Q: What does G0W0 from r2SCAN + r2SCAN+rVV10 relaxation energies give for Pt on W's site in 2H-WSe2 (P63/mmc) (remark: spin-orbit coupling matters here, and is left out; not converged with the cell's size; less sure for a partly filled d or f shell; not checked against measurements)?
A: The (1+/0) CTL above the VBM is 0.28 eV.

Q: What does r2SCAN+rVV10+SOC give for the C interstitial embedded within the layer of free-standing monolayer InSe (remark: such values missed their lab check)?
A: The (2+/1+) CTL above the VBM is -0.75 eV, the (2+/1+) CTL below the CBM is 2.80 eV, the vacuum-aligned ε(+2/+1) is -6.99 eV, the (1-/2-) CTL above the VBM is 2.31 eV, the (1-/2-) CTL below the CBM is -0.26 eV and the vacuum-aligned ε(-1/-2) is -3.93 eV.

Task: estimate the HSE06 result for Ag on Ga's site in wurtzite GaN (P63mc) (net spin 1 μB at charge -1 and 0 μB at charge -2, in a metastable form at charge -1).
Answer: (1-/2-) CTL above the VBM 1.86 eV and (1-/2-) CTL below the CBM 1.36 eV

Task: estimate the r2SCAN result for the point defect As_O in m-HfO2 (at the O site with 3 Hf neighbors (average distance 2.08 Å), spin moment 0 μB in the +1 charge state and 1 μB in the 0 charge state) (remark: it has rearranged away from the named sites; one charge is never the lowest (negative U); this method missed its lab check).
Answer: (1+/0) CTL above the VBM 2.74 eV and (1+/0) CTL below the CBM 1.85 eV

Q: What does HSE06 give for the N_O–V_O pair in wurtzite ZnO (charge-state-specific ground-state geometry) (remark: not checked against measurements)?
A: The (2+/1+) CTL above the VBM is 0.58 eV, the ∂(ε(+2/+1) − E_VBM)/∂P is -16 meV/GPa and the pressure coefficient of E_C − ε(+2/+1) is 32 meV/GPa.

Q: What does G0W0 from r2SCAN + r2SCAN relaxation energies give for the point defect P_Zr in zircon-type ZrSiO4 (remark: the host's gap may be too narrow; not converged with the cell's size; not checked against measurements)?
A: The (1+/1-) CTL above the VBM is 2.93 eV.

Q: What does r2SCAN give for amorphous indium gallium oxide (In:Ga = 1:2 in atomic ratio) with interstitial oxygen (site-averaged) (remark: a learned potential made the glass; not checked against measurements, and a related check on crystals missed)?
A: The (0/2-) CTL above the VBM is 0.74 eV.

Task: estimate the HSE06 + a hydrogenic model with r2SCAN's band mass result for the point defect Cd_In in cubic InAs (#216) (remark: spin-orbit coupling matters here, and is left out; this method missed its lab check).
Answer: (0/1-) CTL above the VBM 0.02 eV and (0/1-) CTL below the CBM 0.40 eV
When InAs (F-43m) is measured, the defect level above the valence band is 20 meV (for Cd, acceptor) and the defect level above the valence band is 11 meV (for Cd, acceptor).

Q: What does HSE06 give for the point defect As_i in zinc-blende CdS (remark: a lower state may be missing; this method missed its lab check)?
A: The (1+/0) CTL above the VBM is 1.55 eV and the (1+/0) CTL below the CBM is 0.55 eV.

Task: estimate the r2SCAN+rVV10 with HSE06 band edges result for Al on W's site in 2H-WS2 (P63/mmc) (remark: a lower state may be missing; the carriers may be the host's own; this method missed its lab check).
Answer: (0/1-) CTL above the VBM 0.37 eV, (0/1-) CTL below the CBM 1.21 eV, (1-/2-) CTL above the VBM 0.97 eV and (1-/2-) CTL below the CBM 0.61 eV

Task: estimate the DD-r2SCAN result for the point defect Cl_C in 4H-SiC (at a hexagonal (h) C lattice site, total spin moment 1 μB in the 0 charge state and 0 μB in the -1 charge state).
Answer: (0/1-) CTL above the VBM 2.99 eV and (0/1-) CTL below the CBM 0.51 eV

Task: estimate the DD-RSH-CAM result for the point defect Ga_Be in bromellite (BeO) (remark: an unsure finite-size correction; the host's gap may be too wide; this method missed its lab check).
Answer: (3-/5-) CTL above the VBM 11.27 eV and (3-/5-) CTL below the CBM 0.41 eV

Task: estimate the DD-RSH-CAM result for the point defect Se_N in beta-Si3N4 (substitutional on Wyckoff letter c (multiplicity 2), silicon coordination number 3, mean neighbour distance 1.73 Å) (remark: this method missed its lab check).
Answer: (2+/1+) CTL above the VBM 0.95 eV, (2+/1+) CTL below the CBM 5.93 eV, (1+/1-) CTL above the VBM 4.50 eV and (1+/1-) CTL below the CBM 2.38 eV

Q: What does r2SCAN give for N on O's site in amorphous In-Ga oxide (In:Ga = 3:1) (at an O site originally bonded to In at 2.15 Å, In at 2.16 Å, In at 2.17 Å, In at 2.21 Å) (remark: a learned potential made the glass; not checked against measurements, and a related check on crystals missed; one site in one model; includes a lasting rearrangement of the glass)?
A: The (1+/1-) CTL above the VBM is 0.35 eV.

Q: What does dielectric-dependent range-separated hybrid r2SCAN give for an adatom of F on the S face of free-standing Janus 2H-MoSSe monolayer (remark: such values missed their lab check)?
A: The (1+/0) CTL above the VBM is 1.19 eV, the (1+/0) CTL below the CBM is 1.40 eV, the vacuum-aligned ε(+1/0) is -5.14 eV, the (0/1-) CTL above the VBM is 1.77 eV, the (0/1-) CTL below the CBM is 0.82 eV and the vacuum-aligned ε(0/-1) is -4.57 eV.

Q: What does DD-RSH-CAM give for the point defect Al_i in monoclinic ZrO2 (remark: a lower state may be missing; this method missed its lab check)?
A: The (3+/1+) CTL above the VBM is 5.04 eV and the (3+/1+) CTL below the CBM is 1.25 eV.